PBEsol on r2SCAN+rVV10 geometries predicts that a freestanding HfO2 membrane with (011) faces and 12 cation layers, derived from the polar oIII polymorph (Pca2_1) (polarization along c, 1 F⁻ adsorbed on the positive surface and 1 O replaced by F on the negative surface per 37 Å² cell) (remark: not checked against measurements; the bare film is only metastable) has a per-pair energy of placing charges on the bare film's surfaces by reaction with HF and elimination of H2O (negative means energetically favourable) of -4.454 eV. HSE06 on r2SCAN+rVV10 geometries predicts that a freestanding Hf0.5Zr0.5O2 membrane with (100) faces and 6 cation layers, derived from the polar oIII polymorph (Pca2_1) (spontaneous polarization along c, Hf and Zr on alternating atomic planes, substitutional NH on O sites at 1 per 26 Å² of each surface) (remark: not checked against measurements; the bare film is only metastable) has a reaction energy ΔE per replacement of O with NH on the pristine film, consuming NH3 and releasing H2O (negative if favourable) of 1.023 eV.